Simulation summary

1. Si: silicon with 2 C and 1 O added, and 1 Si removed, structure 24a5d3: PBEsol total energy change from the initial state -0.92 eV